Calculated properties

CsNaLiTaS4 in I-4, at 2 GPa by SCAN0 → V/N 25.6 A^3/atom
Au3Ba in R-3m by PBEsol → bulk elastic modulus 61 GPa
rock-salt SrSe, -3.6% biaxial strain in the (001) plane, other dimensions held by mBEEF → ΔE vs. the undeformed cell 34.57 meV/atom, ⟨σ∥⟩ (tension positive) -5.184 GPa
CaBaN4 in C2, -3% biaxial strain in the (001) plane by r2SCAN → softest optical mode frequency at q = 0 (negative if unstable) 122.7 cm⁻¹